First-principles data

Crystal; Symmetry; System; Method; Remark; Result
single Ag atom on free-standing monolayer 1H-TaS2 with a single Ta vacancy; -; -; RPBE on rev-vdW-DF2 geometries; the same calculation in r2SCAN+rVV10 missed its lab check; "binding energy at the global-minimum site with respect to the free atom, positive if bound 2.81 eV; penetration transition-state energy vs. free atom -1.85 eV; energy of the most strongly bound site measured from the adatom state on the pristine sheet -1.45 eV; transition-state energy for passing through the sheet, relative to an adatom on the pristine sheet -0.49 eV"
ZnTe; F-43m; Fe on Zn's site, with the pure elements as reservoirs; rev-vdW-DF2 with HSE06 band edges; not checked against measurements; "formation energy with the Fermi level at midgap 1.61 eV; favoured charge state with the Fermi energy at the middle of the band gap 0.00 e"
gas-phase dissociative ionization e⁻ + HiPr-amd → CH3CHNC(CH3)NHCH(CH3)2⁺ + CH3 + 2 e⁻; -; parent molecule: N,N'-diisopropylacetamidine; r2SCAN-D4//ωB97X-D3(BJ); -; minimum energy thermochemically required for the reaction at 0 K 8.09 eV
clean copper (111) surface; -; "RuO4 adsorbed on a full inhibitor layer of 3-hexyne (bound by hexyne → C6H9* + ½ H2; 2.7 per nm²), less one molecule per cell,, lateral cell area 1.48 nm², under 10 Pa of gas"; transition-state theory on r2SCAN+rVV10; "not checked against measurements; with estimated vibrations"; log10 of the equilibrium fractional coverage by the intact molecule at 250 °C, ignoring reactions 0.0
C54 TiSi2(001) / 7 atomic planes of N-terminated rock-salt TiN(111) / bcc Mo(110) junction; -; bottom → top, 7:18:20 in-plane cells, strain ε_max = 3.1%, twist between close-packed rows θ_12 = 15° and θ_23 = 0°, a < b < c; DFT (r2SCAN); "an idealized interface; a lower structure may exist"; "interlayer spacing between the TiN and the upper Mo 1.25 Å; smallest nitrogen-molybdenum distance between the TiN and the upper Mo 2.06 Å; smallest titanium-molybdenum distance between the TiN and the upper Mo 2.91 Å"
gas-phase reaction TaO(OiPr)3 → TaO(OH)(OiPr)2 + propene; -; -; PBE0-D3(BJ); -; "absolute wavenumber of the transition state's imaginary normal mode 1262 1/cm; breaking C-H bond length in the transition state 1.226 Å; breaking O-C bond length in the transition state 2.274 Å; interatomic distance between oxygen and hydrogen in the transition state, for the bond that forms 1.497 Å"
a 5-atom Mo cluster on β-Si3N4(10-10) with 4.5 NH2 and 4.5 NH per nm²; -; lowest flat-lying form; r2SCAN+rVV10; the flat form isn't level; "minimum Mo-Mo interatomic distance in the cluster 2.16 Å; distance to the nearest surface H atom 2.24 Å; cluster charge by Bader (QTAIM) partitioning 0.29 e; net Hirshfeld spin moment of the cluster 0.0 μ_B; energy to detach the cluster from the support with its shape held frozen (positive if bound) 4.42 eV"
CH3CH(CH2)CH3 adsorbed on Al-terminated γ-TiAl(110); -; slab area 1.37 × 10⁻¹⁴ cm² per cell; rev-vdW-DF2; "the surface itself rearranges; at best metastable in rev-vdW-DF2; may be far too high, as forms that rebuild the surface were set aside"; "work function at a coverage of 6.6 per nm² 4.08 eV; average Bader charge per adsorbate at a coverage of 6.6 nm⁻² -0.71 e"
magnesia (MgO); No. 225; O PKA, PKA coordinated by 6 Mg, 184-atom supercell, 0 K, recoil direction [0.2 -0.44 1], 26° from the direction to a bonded neighbor, impact parameter 0.8 Å with the Mg atom 4.6 Å ahead, single trajectory, PKA energy 42.8 eV; HSE06 on r2SCAN geometries; not checked against measurements; trajectory maximum of E_pot − E_pot(perfect crystal) 30.92 eV
Al3Sc; Pm-3m; Ru on Sc's site; LAK + defect scattering theory; not checked against measurements; dρ_0/dc (c → 0) 30.5 μΩ cm per at.%
α-gallia; No. 167; gallium-site carbon, q = +1, C relaxed off-site, no electron–phonon scattering, defect density 1e20 cm⁻³, isotropic average; r2SCAN + T-matrix and Boltzmann transport; "this method missed its lab check on dopants that give free carriers; the defect's scattering is probably a little low"; "loss of lattice thermal conductivity (LTC) at 300 K 20 %; additional thermal resistivity at 300 K 15 m K/kW"
interstitial O in amorphous In2O3; -; at a site where it rests at charge 0 as a peroxide ion, with O bonded to In at 2.16 Å, In at 2.22 Å, and O bonded to In at 2.11 Å, In at 2.33 Å, In at 2.53 Å; HSE06 (relaxed in HSE06); "a learned potential made the glass; not checked against measurements, and a related check on crystals missed; one site in one model"; "E_CBM - E(0/-1) -0.04 eV; E_CBM - E(-1/-2) 0.68 eV; E(0/-2) - E_VBM 1.75 eV; E(0/-1) - E_VBM 2.11 eV; E(-1/-2) - E_VBM 1.39 eV"
gaseous IrOF; -; name: fluorooxoiridium; ωB97M-V//ωB97X-D3(BJ); "not checked against measurements; spin-contaminated"; VDE of the anion 2.67 eV
clean RuAl(110) slab; -; "F atom (bonded to Al and Ru of the surface; one of 2 alike) of reacted SF6 (split into F3S (on Ru), 2 × F (on Al and Ru) and F (on Al)), surface concentration Γ = 1.00 nm⁻²"; PBEsol ΔSCF on r2SCAN+rVV10 geometries; "its lab check passed, but had no case like this; other products may be lower"; F 1s BE (vs. E_F, one-point calibration to experiment) 684.02 eV
Hf(MeCp)2Me(OMe) adsorbed on Si(100)-(2×1), with one H on each dimer atom; -; molecular adsorption, coverage 0.42 nm⁻²; HSE06-D3//r2SCAN+rVV10; not checked against measurements; E_ads (negative for stable adsorption) -0.79 eV
gas-phase reaction CH3CH(CH3)CH3 → CH3CHCH3 + CH3; -; -; a collision-limit estimate on PBE0-D3(BJ) with Lindemann falloff; not checked against measurements; log₁₀ k_ub (s⁻¹), upper bound at T = 300 °C and p(N2) = 100 Pa -12.3
amorphous InGaZnO4; -; "O atom (bonded to 2 In, 1 Ga and 1 Zn; 2.74 Å from the defect) at interstitial H (charge -1; as H on metal; nearest metals In at 1.9 Å, In at 1.9 Å, Ga at 2.8 Å, Ga at 2.8 Å and Zn at 3.2 Å)"; HSE06 on r2SCAN geometries; "such values missed their lab check; a learned potential made the glass; usually not the lowest form at this charge; includes a lasting rearrangement of the glass"; ¹⁷O C_Q -2.41 MHz
isolated slab of 8 cation layers cleaved from bulk α-Al2O3 (corundum, R-3c) along the (10-10) plane; -; indexing cell: 4.8 × 4.8 × 13.0 Å, adsorbates: none; one-shot HSE06 on r2SCAN+rVV10 orbitals and geometries; "not checked against measurements; the k-mesh can miss a band edge"; "ionisation energy (mean of both faces) 8.09 eV; electron affinity averaged over both surfaces 2.55 eV; calculated energy gap (counting any surface states) 5.54 eV"
molybdenum mononitride (MoN); No. 62; nitrogen-site copper; RPBE on r2SCAN geometries; "not checked against measurements; the perfect host can distort, which makes this less sure"; defect formation energy of dissolved Cu, chemical potentials set by bulk Cu and N2 4.03 eV
0.781 at.% Te-substituted Si (Fd-3m, impurity density 3.9×10²⁰ cm⁻³); -; periodic neutral impurities, r2SCAN lattice of the undoped host, spin-orbit coupling neglected; TASK on r2SCAN geometries; not checked against measurements; "E_V(doped) − E_V(undoped) with the host cores aligned -0.044 eV; VBM spectral weight 99 %; tellurium character of the valence band edge 1.2 %; ΔE_CBM (doped minus undoped, host cores aligned) -0.142 eV; remaining spectral weight at the bottom of the conduction band 77 %; Te character of the CBM 8.3 %"
gas-phase dissociative electron attachment e⁻ + SiH(NHtBu) → Si(NHtBu)⁻ + H; -; -; r2SCAN-D4//ωB97X-D3(BJ); "not checked against measurements; a ground state's spin is unsure"; minimum energy thermochemically required for the reaction at 0 K 2.85 eV
dissociative ionization of gas-phase AsO(OH) by electron impact to give As(OH)⁺ + O + 2e⁻; -; -; ωB97M-V//ωB97X-D3(BJ); not checked against measurements; minimum energy thermochemically required for the reaction at 0 K 13.89 eV
TiN(111), with a full layer of O in the places of the next N, and H on one O in three; -; reaction O-H* + Si(nPr)(OMe)3 → O-Si(nPr)(OMe)2* + MeOH (Si(nPr)(OMe)3 = trimethoxy(propyl)silane), 0.93 nm² cell; RPBE//r2SCAN+rVV10; not checked against measurements; "reaction energy to the adsorbed products, relative to the separated reactants 0.41 eV; reaction energy including product desorption, relative to the separated reactants 0.47 eV; energy of desorption of the volatile product 0.06 eV"
H-type MoS2/WS2 heterobilayer with AbA/CbC stacking (bottom/top); -; sites lettered from the bottom, anions in capitals, strained to a common lattice, doped by two symmetric gates, carriers at 300 K, atoms held fixed, steps are vacuum above minus below, each extrapolated to the plane midway between the outermost atoms; rev-vdW-DF2; the same calculation in r2SCAN+rVV10 missed its lab check; electrostatic potential step Δφ at a 2D electron density of 3×10¹³ cm⁻² 199.8 mV
amorphous mixed oxide of indium, gallium and zinc in the atomic proportions 10:1:1; -; "O atom (bonded to 4 In; 3.53 Å from the defect) at an O vacancy (charge 0; the missing O was bonded to 3 In; nearest metals In at 1.7 Å, In at 2.1 Å, In at 2.1 Å, In at 3.1 Å and In at 3.6 Å)"; LAK on r2SCAN geometries; "such values missed their lab check; a learned potential made the glass"; ¹⁷O C_Q 2.57 MHz
SiCl3CH3* → CH3* + SiCl3* reaction on nickel-terminated δ-Ni2Si(100) (axes b < a < c); -; -; rev-vdW-DF2; -; "C-Si bond length in the transition state (breaking bond) 2.23 Å; imaginary frequency of the transition state (magnitude, rigid slab) 110 1/cm; net atomic Bader charges summed over the adsorbate in the transition state -0.22 e; ZPE difference between transition state and initial state -0.04 eV"
second transition state in the aqueous cleavage of the Si-O bond of Si(OH)3-OB(OH)3⁻ (a cluster model of borosilicate glass) by acid hydrolysis with H3O⁺; -; "3 further explicit waters, etchant at 1 mol/L, associative path; at this point: Si-O breaks and 2 H transfers"; B3LYP-D4/C-PCM; -; "distance between the central Si and the leaving O 2.029 Å; absolute value of the imaginary frequency 174 1/cm"
Hf2Be17; No. 166; r2SCAN lattice parameters and atomic positions; hybrid DFT (HSE06); -; "(ρ₀λ)_a, constant mean free path 18.3 ×10⁻¹⁶ Ω m²; ρ₀λ product along c (constant mean free path approximation) 18.2 ×10⁻¹⁶ Ω m²; product of bulk resistivity and electron mean free path ρ_0λ (constant λ, conductivity averaged over directions) 18.3 ×10⁻¹⁶ Ω m²"
CHCHCCHCHCHC* fragmentation step giving CCHCHCHC* + C2H2* on an Rh(111) slab; -; -; RPBE//rev-vdW-DF2; -; E_TS − E_IS, with the adsorbed reactant as initial state 1.04 eV
reaction Ir(cod)* → Ir(cyclo[CH2CH2CHCHCH2CHCHCH])* + H* on Al/Ir-terminated IrAl(110); -; cod: 1,5-cyclooctadiene; r2SCAN+rVV10//rev-vdW-DF2; the same calculation in rev-vdW-DF2 missed its lab check; E_TS − E_IS, with the adsorbed reactant as initial state 1.11 eV
wurtzite AlN:Sc with 33.3% cation substitution and Sc columns running along the c axis; -; zero stress, Al32Sc16N48 supercell, homogeneous polarization switching via the layered hexagonal phase; r2SCAN+rVV10; -; "volume per cation site at the transition state 21.86 Å3; (c/a)_TS 1.263; calculated energy gap (at the transition state) 1.73 eV"
outward hopping of F atoms at the CoAl(110) surface with Al/Co termination; -; 1.5 F atoms/nm², from the most stable subsurface site within 2.15 Å of the surface to the most stable surface site; BEEF-vdW on rescaled rev-vdW-DF2 geometries; not checked against measurements; overall activation energy (no ZPE) 0.01 eV